HSE06 gives orthorhombic ordered Sc4SnSe0.5S2.5 (Immm) a density of states within about 0.4 eV of the Fermi level of 0.345 states/eV per atom and an energy of mixing from Sc4SnSe3 and Sc4SnS3 in the Cmmm structure of 17.49 meV/atom.

PBEsol predicts that the (001) surface of Sc2SbS (Pnma) (6.5 Å film) has a surface energy of 1.5 J/m2.

r2SCAN gives neutral Va_Sc (next to 12 Fe and 4 Sc) in rhombohedral MgSc3Fe8 (R3m) (supercell of 36 atoms) a mean outward shift of the defect site's first shell of neighbours of 0.002 Å and a largest shift of a host atom of 0.154 Å.

PBEsol+D3(BJ) gives triclinic AgSnSiAs3 (P1) (remark: doubtful: it includes the strain energy of another functional's geometry) a formation energy of 0.1 eV/atom.

PBEsol predicts that the (110) surface of Ba2YMoO6 (Fm-3m) (5.9 Å film) has a calculated band gap of 0.0 eV.

r2SCAN predicts that a neutral Li interstitial in In5GaAs5Sb (Cm) (36-atom cell, from the pure elements) (remark: doubtful) has a formation energy of -0.2 eV.

PBEsol predicts that monoclinic BaSrIrAl (Cm) has a lattice constant a of 7.451 Å, a lattice constant b of 4.304 Å, a lattice constant c of 8.736 Å, a density of 5.492 g/cm³, a mean distance to the nearest neighbour of 2.877 Å and a mean distance from Al to its 3 nearest neighbours of 2.485 Å.

PBEsol predicts that In_Zn in rhombohedral Mg4Au2Zn (R-3m) (1 out of 7) has a substitution energy of 0.2 eV.